Compound; Space group; System; Theory; Remark; Energy of substitution [eV]
YbPdPb; P-62m; Zr substituting for Yb, 1 in 9; HSE06; doubtful: it includes the strain energy of another functional's geometry; 0.42
C1 K1; I4_1/acd, no. 142; P atom occupying a C lattice site, 1 in 16; r2SCAN+D4; -; 0.62